Simulation summary

formula & symmetry & case & theory & result \\
\hline
niobium cobalt carbide NbCoC & Pnma & - & DFT-r2SCAN & modulus of rigidity (G) 147.2 GPa; modulus of elasticity 382 GPa \\
vanadyl phosphate & P4/n & - & r2SCAN+rVV10 & magnetic moment per atom 0.0 μB per atom \\
half-Heusler ZrRuTe & - & - & r2SCAN with spin-orbit coupling & r2SCAN spin splitting at the valence band maximum 2 meV; Rashba parameter at the VBM (r2SCAN) 0.08 eV Å; CBM spin splitting (r2SCAN) 0.000 meV; r²SCAN conduction-band-edge Rashba constant 0.00 eV Å; valley splitting Δ$_v$ of the valence band edge at the r²SCAN level 0.000 meV \\
Mg$_4$Rh$_3$ intermetallic & I$\bar{4}$3d & nonmagnetic calculation & DFT-PBE & heat of formation -0.2 eV per atom \\
LaAgOSe & P4/nmm & - & r2SCAN+D4 & calculated lowest direct bandgap 1.70 eV \\
KTiCl$_2$F$_2$ & Cmmm & - & r2SCAN+U & ρ 2.53 g/cm³; energy above the convex hull of competing phases -14 meV atom⁻¹ \\
Co9Ni & P-3m1 & - & DFT-r2SCAN & ρ 9.13 g/cm³; energy above the convex hull of competing phases 14 meV atom⁻¹; cohesive energy E$_c$ 4.71 eV per atom; total DOS at the Fermi energy 0.79 per eV per atom \\
CoFeO$_2$(OH)$_2$ & P2$_1$/c & - & r2SCAN+U, from the elastic constants & compressional wave speed in the polycrystal 8.25 km s⁻¹; S-wave velocity V$_S$ of the polycrystalline aggregate 4.82 km s⁻¹; Debye characteristic temperature from elastic data 809 K \\
La2MnVO6 & C2/m & - & r2SCAN+U & calculated electronic band gap 0.6 eV \\
Mn2OCl2 & I-4m2 & - & r2SCAN+U+rVV10 & max. atomic moment 4.01 Bohr magnetons; saturation magnetization 0.00 T; FM stabilisation energy against the most favourable competing order -126 meV per magnetic atom \\
cubic barium disilicide & - & - & DFT-PBE & magnetic moment per atom 0.0 μB per atom \\
calcium iron gallium oxide Ca$_2$FeGaO$_6$ & P2$_1$/c & - & DFT-PBE & heat of formation -2.1 eV per atom \\